R-type (parallel) bilayer InSe sliding from the AbbA BccB state to the AbbA CaaC state, biaxial strain ε = +1%, site order: bottom to top, uppercase = anion / r2SCAN+rVV10 (remark: not checked against measurements) / peak interlayer shear stress τ_max 311 MPa / monolayer 2D elastic constant C11 56.5 N/m / monolayer 2D elastic constant C12 15.6 N/m
parallel-aligned WS₂ bilayer undergoing in-plane interlayer translation from AbA BcB to AbA CaC registry, biaxial strain ε = -4%, site order: bottom to top, uppercase = anion / r2SCAN+rVV10 (remark: not checked against measurements) / peak interlayer shear stress τ_max 415 MPa / monolayer 2D elastic constant C11 212.5 N/m / monolayer 2D elastic constant C12 44.4 N/m